Within r2SCAN+rVV10, RbCrF6 (R-3) is found to have a magnetic moment of 0.12 Bohr magnetons per atom.